| crystal | space group | system | method | remark | result |
|---|---|---|---|---|---|
| TaWN2 | Pmm2 | - | r2SCAN | doubtful: it includes the strain energy of another functional's geometry | enthalpy of formation -0.8 eV/atom |
| PbSn5O6 | P4mm | +3% biaxial strain in the (001) plane, other dimensions held | rev-vdW-DF2 | - | mean distance to the closest neighbouring atom 2.282 Å; distance from tin to the closest atom in its first coordination shell 2.269 Å; longest center-to-vertex distance in the Sn coordination polyhedron 2.299 Å |